formula; case; functional; remark; gallium-69 contact hyperfine constant [MHz]; dipolar hyperfine coupling T(⁶⁹Ga) (A∥ = A_iso + 2T) [MHz]
GaN; pair made of a Fe atom occupying a Ga lattice site and an O atom occupying a N lattice site, charge +1, spin 5/2, about Cs symmetry, nucleus: Ga with 4 N at 1.94 to 1.96 Å, 3.17 Å from the atom with the most spin, mean of 2 alike; DD-PBE0 on HSE06 geometries; the isotropic part lacks core polarization; 5.71; 1.12